Computed values

CHCHCHCHCH adsorbed on Rh(100) by RPBE//rev-vdW-DF2 (remark: the same calculation in rev-vdW-DF2 missed its lab check) -> formation energy ΔE_f with respect to gaseous CH4 and H2 5.77 eV